Task: estimate the OFR2 result for a (1 1 0) slab of Fe₂Ir₅Ni₂ (C2/m, No. 12) (thickness t = 10.6 Å) (remark: not the ground state).
Answer: net magnetization 0.80 Bohr magnetons per atom